{"formula": "SnGeSi₂N₄", "sg": "I4̄", "xc": "PBE", "average volume per atom [A^3/atom]": 12.9}
{"formula": "4H diamond (C)", "sg": "P63/mmc", "experiment": "C (diamond, Fd-3m): electron mass = 0.386 m_e (single crystal, conductivity, time-resolved cyclotron resonance)", "xc": "PBEsol", "effective mass of electrons [m_e]": 0.50}
{"formula": "ordered Zr₀.₅Ti₀.₅Cl₄", "sg": "P2", "xc": "PBE+D3(BJ)", "avg. NN distance at the Ti site (6 neighbors) [Å]": 2.380}
{"formula": "magnesium tin nitride", "sg": "P3m1", "xc": "PBE", "bulk modulus K [GPa]": 114}
{"formula": "ordered W₀.₇₅Mo₀.₂₅S₂", "sg": "P6̄m2", "case": "+1% uniaxial strain along [1-100], other dimensions held", "xc": "PBE+D3(BJ)", "E_strain [meV per atom]": 1.315, "uniaxial tensile stress (negative in compression) [GPa]": 2.393}
{"formula": "elemental iron", "sg": "I4/mmm", "experiment": "Fe (Im-3m): density = 7.874 g/cm³ (at STP)", "xc": "PBE", "lattice parameter a [Å]": 2.419, "length of lattice vector c [Å]": 3.680, "mass density [g/cm³]": 8.615, "mean NN distance [Å]": 2.419, "d_min(Fe–first shell) [Å]": 2.419, "longest Fe bond length in the first coordination shell [Å]": 2.512}
{"formula": "TiTaSi₂", "sg": "Pmc2₁", "case": "on the lattice of ZrTiSi2", "xc": "PBEsol", "remark": "doubtful", "density of states at the Fermi level [states/eV per atom]": 0.489}
{"formula": "MnP-type nickel monosilicide", "sg": "Pnma", "case": "-3% biaxial strain in the (001) plane", "experiment": "unstrained NiSi (Pnma): band gap = 0 eV (metallic, no gap)", "xc": "PBEsol", "calculated band-gap energy [eV]": 0.00}
{"formula": "ordered Sn₀.₃Si₀.₇", "sg": "I4̄m2", "case": "+1.5% uniaxial strain along [001], other dimensions held", "xc": "GFN1-xTB (tight binding)", "E_strain [meV per atom]": 1.842, "uniaxial tensile stress (negative in compression) [GPa]": 1.495}
{"formula": "ZrAsBr", "case": "nanosheet, +2.4% uniaxial strain in its plane, at right angles to a shortest lattice vector", "xc": "PBE0@PBE", "remark": "doubtful", "E_vac − E_VBM [eV]": 5.77}
{"formula": "WTiN", "sg": "P3m1", "xc": "PBEsol", "average volume per atom [A^3/atom]": 11.9}
{"formula": "iodine(V) oxide", "sg": "P2₁/c", "case": "-1.5% biaxial strain in the (010) plane", "xc": "HSE06@PBE", "calculated Eg (direct) [eV]": 4.078}